Formula  Space group  System  measured  Functional  Result
N$_{2}$TaW  Pmm2  +3% biaxial (100) strain at constant perpendicular cell length  -  LDA  density of states within about 0.2 eV of the Fermi level 0.435 states/eV per atom; mean Fermi velocity 4.594 10⁵ m/s
InIrPt$_{2}$  P4/mmm  -  -  PBE  formation energy -0.11 eV/atom
NaAgCoO2  C2/m  -  -  PBE+U  net magnetic moment 0.00 μB/atom
Al$_{5}$Ni$_{2}$  R$\bar{3}$m  (0001)-plane biaxial strain: +0.8%  -  PBEsol  theoretical band gap 0.00 eV
Ge$_{2}$LaSn$_{2}$  P$\bar{3}$m1  -  -  RPBE  theoretical band gap 0.00 eV
bcc nickel  -  -  Ni (Fm-3m): band gap = 0 eV (a metal, no gap)  LDA  theoretical band gap 0.00 eV
cadmium fluoride (CdF$_{2}$)  -  2D sheet, +1.6% uniaxial strain along the shortest lattice vector  -  HSEsol  electron affinity 4.56 eV
Ti2RuIrO8  Cmm2  -3% uniaxial strain along [010]  -  LDA  net magnetic moment 0.00 μB/atom